Q: What does HSEsol give for Hf<sub>2</sub>CoSn(100) (P2<sub>1</sub>/m) (thickness t = 5.4 Å)?
A: The density of electronic states g(E) within roughly 0.2 eV on either side of the Fermi level is 0.509 states/eV per atom.

Q: What does rVV10 give for In<sub>2</sub>Ga<sub>4</sub>Te<sub>5</sub>Se (Cm)?
A: The wavenumber of the lowest-lying optical phonon at the Brillouin zone centre (negative if imaginary) is 34.89 cm-1.

Task: estimate the PBEsol result for HgGeS (P3m1) (remark: without LO-TO splitting).
Answer: top zone-centre optical mode 374 cm-1

Task: estimate the v2-sregTM result for Zr<sub>2</sub>Co<sub>2</sub>Sn(110) (Cmmm) (thickness t = 14.9 Å).
Answer: vacuum work function 3.60 eV